DFT results

Calculations on a single Ru adatom at an A step (with a square microfacet), with Sb in every third site of its edge, of Ru(0001) with transition-state theory on PBEsol (remark: the same calculation in r2SCAN+rVV10 missed its lab check on barriers; the adatom is metastable, as it's lower once it enters or rearranges the surface; functionals disagree on its spin; the added element's arrangement is assumed; the prefactor is assumed, and may be tenfold off) yield a rate constant k(25 °C) per path for descent of the step by the exchange mechanism of 1.6e+06 s⁻¹, a rate constant k(100 °C) per path for descent of the step by the exchange mechanism of 2.9e+07 s⁻¹, a rate constant k(250 °C) per path for descent of the step by the exchange mechanism of 8e+08 s⁻¹ and a rate constant k(400 °C) per path for descent of the step by the exchange mechanism of 5.1e+09 s⁻¹.

With transition-state theory on r2SCAN+rVV10, we obtain for an isolated Mn adatom at the B-type step (triangular microfacet) on Cu(111) (remark: this method missed its lab check on barriers; the prefactor is assumed, and may be tenfold off) a rate constant k(25 °C) per path for descent of the step by the exchange mechanism of 6.1e+08 s⁻¹, a rate constant k(100 °C) per path for descent of the step by the exchange mechanism of 3e+09 s⁻¹, a rate constant k(250 °C) per path for descent of the step by the exchange mechanism of 1.8e+10 s⁻¹ and a rate constant k(400 °C) per path for descent of the step by the exchange mechanism of 4.9e+10 s⁻¹.

Calculations on a single Rh adatom at a close-packed step of Mo(110) with transition-state theory on PBEsol with r2SCAN+rVV10's prefactor (remark: the same calculation in r2SCAN+rVV10 missed its lab check on barriers; the prefactor is assumed, and may be tenfold off) yield a rate constant k(25 °C) per path for descent of the step by the exchange mechanism of 0.00012 s⁻¹, a rate constant k(100 °C) per path for descent of the step by the exchange mechanism of 0.21 s⁻¹, a rate constant k(250 °C) per path for descent of the step by the exchange mechanism of 1100 s⁻¹ and a rate constant k(400 °C) per path for descent of the step by the exchange mechanism of 120000 s⁻¹.

With transition-state theory on PBEsol with r2SCAN+rVV10's prefactor, we obtain for a single Ir adatom at a B-type step on Ir(111) with Si in every other edge site (remark: the same calculation in r2SCAN+rVV10 missed its lab check on barriers; the adatom is metastable, as it's lower once it enters or rearranges the surface; the added element's arrangement is assumed; the prefactor is assumed, and may be tenfold off) a rate constant k(25 °C) per path for descent of the step by the exchange mechanism of 2.2e+07 s⁻¹, a rate constant k(100 °C) per path for descent of the step by the exchange mechanism of 2.4e+08 s⁻¹, a rate constant k(250 °C) per path for descent of the step by the exchange mechanism of 3.5e+09 s⁻¹ and a rate constant k(400 °C) per path for descent of the step by the exchange mechanism of 1.6e+10 s⁻¹.

With transition-state theory on RPBE with PBEsol's prefactor, we obtain for a single Rh adatom at a B-type step on Rh(111) with Cu in every other edge site (remark: the same calculation in r2SCAN+rVV10 missed its lab check on barriers; the adatom is metastable, as it's lower once it enters or rearranges the surface; the added element's arrangement is assumed; the prefactor is assumed, and may be tenfold off; only a scale, as the barrier is under 3 kT) a rate constant k(400 °C) per path for descent of the step by the exchange mechanism of 1.5e+11 s⁻¹.